First-principles data

- silicon(IV) oxide (SiO2) (space group P6_222, No. 180), [1-100] axis strained uniaxially by -3%: DFT-PBE hole mass (harmonic mean over directions) 2.323 m_e
- MnFe (space group Pm-3m), -1.5% uniaxial strain along [111]: DFT-PBEsol lattice constant a 2.765 Å, density 8.706 g/cm³, mean distance to the nearest neighbour 2.365 Å, shortest distance from Fe to its first shell of neighbours 2.365 Å, longest distance from Fe to its first shell of neighbours 2.404 Å, mean transverse strain 0.352 %